First-principles data

1. monoclinic ZrO$_{2}$, missing Zr atom (v$_\text{Zr}$), charge -1, spin 1/2, about C1 symmetry, nucleus: Zr with 7 O at 2.06 to 2.28 Å, 5.8 Å from the atom with the most spin: HSE06 hybrid DFT (remark: the state is in doubt; the isotropic part lacks core polarization) ⁹¹Zr anisotropic hyperfine coupling constant b (A∥ = a + 2b) -0.11 MHz